DFT-r2SCAN gives Ga on Hf's site at the I2 stacking fault on (0001) in Hf (space group P63/mmc) a d_min(Ga–X) at the site nearest the fault plane, X = any neighboring atom of 3.098 Å, a shortest interatomic distance to Ga at a site far from the fault of 3.075 Å and a ΔV_rel at a site remote from the fault plane of -8.4 Å^3.